Simulation summary

With r2SCAN meta-GGA, we obtain for the (100) surface of TlHBr2 (I4/mcm) (14.7 Å film) a surface energy per unit area of 0.09 J/m².
With revM06, we obtain for a neutral Vac_{Al} center (site 3 of 3) in Al7NAs6 (R3) (42-atom cell) (remark: doubtful) a theoretical largest E_g near the Fermi energy of 1.726 eV, a theoretical energy gap between occupied and unoccupied states of 1.726 eV and a M_tot per cell of 2.999 Bohr magnetons.
Calculations on Ba2Ti5O9 (P4/mmm) with r2SCAN+D3(BJ)-ATM yield a density of states N(E) averaged over approximately E_F ± 0.4 eV of 0.337 states/eV per atom.
Calculations on the NbIr4Al5(110) surface (P4/mmm) (6.3 Å film) with HSE06 hybrid DFT yield a density of states N(E) averaged over approximately E_F ± 0.2 eV of 0.472 states/eV per atom.
With DFT (PBEsol), we obtain for the La3Ni3Ge2(001) surface (Cmcm) (7.9 Å film) a density of states N(E) averaged over approximately E_F ± 0.2 eV of 0.974 states/eV per atom.
With BLYP, we obtain for La2Rh2Au (P2/m) a density of states N(E) averaged over approximately E_F ± 0.4 eV of 0.616 states/eV per atom.
Calculations on CoPtGeSi (Pmc2_1) with r2SCAN meta-GGA yield a cell parameter a of 3.460 Å, a lattice parameter b of 5.991 Å and a c-axis lattice parameter of 5.340 Å.
Calculations on a neutral O_{i} center in BaZn2Si2 (I4/mmm) (25-atom cell, from the pure elements) with r2SCAN meta-GGA yield an E_form of -2.58 eV.
Calculations on the YZr5In6(001) surface (Immm) (6.7 Å film) with r2SCAN+D3(BJ)-ATM yield a theoretical E_gap of 0.00 eV.
With r2SCAN meta-GGA, we obtain for Y3Ni2AuIn3 (P-62m) a cell parameter a of 7.602 Å, a c-axis lattice parameter of 3.793 Å, a ρ of 8.097 g/cc, an average nearest-neighbour interatomic distance of 2.853 Å and a shortest interatomic distance of 2.776 Å.
With DFT-LDA, we obtain for a Ga_{Zn} center (site 1 of 2) in ordered Cd0.75Zn0.25S (P3m1) (1 in 6) (remark: doubtful: it includes the strain energy of another functional's geometry) a substitution energy E_sub of 1.06 eV.
With HSE06 hybrid DFT, we obtain for a Sb_{Se} center (site 4 of 4) in TiSnPt2Se8 (P-1) (1 in 16) (remark: doubtful: it includes the strain energy of another functional's geometry) a substitution energy E_sub of 1.58 eV.